DFT results

| compound | space group | theory | states at Fermi level with spin-orbit coupling [per eV per atom] |
|---|---|---|---|
| Co2Sb3 | R-3c, no. 167 | r²SCAN | 0.55 |
| YPt8Sb2 | C2/m | r²SCAN | 0.47 |
| Pt3AuZn2 | P4/mmm | r²SCAN | 0.32 |
| Am2O2Cl | P-3m1 | r²SCAN | 1.23 |